Simulation summary

Calculations on Ag2Ca4GaZn in R-3m, #166 with DFT (r2SCAN) yield a width of hyperbolic range of 0.00 eV and a mean interband ε2 from 800 to 2500 nm of 22.
With DFT (r2SCAN), we obtain for AsI2NZn4 in I-4, #82 a mean Bader charge (Zn) of 0.81 e, a mean Bader charge (As) of -0.72 e, a mean Bader charge (N) of -1.48 e and a mean Bader charge (I) of -0.53 e.
Calculations on AuCa2Cu3Sn4 in P-4m2, #115 with DFT (r2SCAN) yield a formation energy of -0.4 eV per atom.
Calculations on AlMoZr2 in P4/mmm, #123 with DFT (r2SCAN) yield a resistivity times mean free path along worst axis of 24.3 ×10⁻¹⁶ Ω m².
Calculations on AlGaSr3 in Pmmn, #59 with DFT (r2SCAN) yield a mean Bader charge (Sr) of 0.94 e, a mean Bader charge (Ga) of -2.14 e and a mean Bader charge (Al) of -0.68 e.
With r2SCAN+rVV10, we obtain for C12OBr10 in P-1 a distance to the next valence band of 0.03 eV.
Calculations on O6Pu2Tl in P-31m, #162 with hybrid DFT (HSE06) yield a calculated band gap of 1.4 eV.
Calculations on GdHgPd in P-62m, #189 with DFT (r2SCAN) yield a nearest neighbours (Pd–Hg) of 2.81 Å and a nearest neighbours (Gd–Pd) of 3.04 Å.